Calculated properties

1. Nb2Mn3Al [P63/mmc]: HSE06 hybrid DFT computed band gap 0.00 eV